First-principles data

crystal; space group; theory; formation energy [eV per atom]
Cs₂Cr₂Cl₅F; #9; r2SCAN+U+rVV10; -1.97
Ba2H3PO3(HPO3)2; P1; r²SCAN; -2.07